ordered Hf₀.₅Zr₂.₅AlN (space group Amm2) / MS-PBEl / DOS within ~0.4 eV of EF: 0.563 states/eV per atom / ΔH_mix relative to Hf₃AlN (Cmcm) and Zr₃AlN (Cmcm): 0.987 meV atom⁻¹
CuMg₂Y₂ (space group Ibam) / DFT-r2SCAN / DOS within ~0.2 eV of EF: 0.729 states/eV per atom